First-principles data

a-Si0.439C0.561:H (34 at.% H, 2.039 g/cc); r2SCAN with HSE06's shift (remark: a learned potential made the glass; this method failed a lab check: refractive index); n at 633 nm 2.208
amorphous germanium-tellurium-selenium (21 at.% Ge, 36 at.% Te and 43 at.% Se); r2SCAN+rVV10 (remark: a learned potential made the glass); mass density 4.775 g/cm3; elastic modulus (E) 16.0 GPa; average atomic coordination 2.45; average distance between bonded atoms 2.509 Å; formation energy -0.0699 eV per atom
amorphous germanium-tellurium-selenium (37 at.% Ge, 13 at.% Te and 50 at.% Se); r2SCAN+rVV10 (remark: a learned potential made the glass); mass density 4.571 g/cm3; elastic modulus (E) 20.2 GPa; average atomic coordination 2.72; average distance between bonded atoms 2.452 Å; formation energy -0.141 eV per atom
a-Sn-Al-Zn-O (cation ratio Sn:Al:Zn = 68:23:9); r2SCAN+rVV10 (remark: a learned potential made the glass); mass density 5.997 g/cm3; elastic modulus (E) 137 GPa; mean coordination of the cations 5.60; average distance between bonded atoms 2.017 Å; formation energy -2.03 eV per atom
amorphous As27Ge14S59; HSE06 (remark: a learned potential made the glass); computed band gap (tail states excluded) 2.65 eV
a-Ti-Ta-Ba-Nb-O (cation ratio Ti:Ta:Ba:Nb = 56:22:17:5); r2SCAN with HSE06's shift (remark: a learned potential made the glass); computed optical gap E_opt from Tauc extrapolation 4.27 eV; n at 633 nm 2.172
amorphous silicon-arsenic-antimony-tellurium-sulfur (11.5 at.% Si, 24 at.% As, 23 at.% Sb, 5.8 at.% Te and 35.7 at.% S); a learned potential; mass density 3.841 g/cm3; number density (ρ_N) 33.98 atoms/nm³; average coordination number Z 2.786
cobalt-zirconium-silicon-boron metallic glass (56 at.% Co, 15 at.% Zr, 16 at.% Si and 13 at.% B); r2SCAN (remark: a learned potential made the glass); mass density 7.371 g/cm3; average distance between bonded atoms 2.545 Å; formation energy -0.255 eV per atom
a-B-Si-Ba-P-O (cation ratio B:Si:Ba:P = 37:27:18:18); r2SCAN with HSE06's shift (remark: a learned potential made the glass); computed optical gap E_opt from Tauc extrapolation 7.08 eV; n at 633 nm 1.559
amorphous La oxynitride with 21% N; r2SCAN with HSE06's shift (remark: a learned potential made the glass); computed optical gap E_opt from Tauc extrapolation 2.93 eV; n at 633 nm 2.257
tungsten-aluminum metallic glass (71 at.% W and 29 at.% Al); r2SCAN (remark: a learned potential made the glass); mass density 14.42 g/cm3; average atomic coordination 12.4; average distance between bonded atoms 2.831 Å; formation energy 0.240 eV per atom
amorphous Ge45Se55; r2SCAN with HSE06's shift (remark: a learned potential made the glass; this method failed a lab check: Tauc gap, between like materials); computed optical gap E_opt from Tauc extrapolation 1.14 eV
a-IGTO (In:Ga:Sn = 66:19:15); r2SCAN (remark: a learned potential made the glass); ε_s 15.3
a-Zr-Al-La-O (cation ratio Zr:Al:La = 34:33:33); r2SCAN with HSE06's shift (remark: a learned potential made the glass); computed optical gap E_opt from Tauc extrapolation 5.46 eV; n at 633 nm 1.965
amorphous La-doped Ta2O5 (16 cation % La); r2SCAN+rVV10 (remark: a learned potential made the glass); mass density 7.376 g/cm3; elastic modulus (E) 81.7 GPa; mean coordination of the cations 5.93; average distance between bonded atoms 2.072 Å; formation energy -3.15 eV per atom
a-Hf-Y-O (cation ratio Hf:Y = 64:36); r2SCAN+rVV10 (remark: a learned potential made the glass); mass density 7.975 g/cm3; elastic modulus (E) 142 GPa; mean coordination of the cations 6.41; average distance between bonded atoms 2.185 Å; formation energy -3.80 eV per atom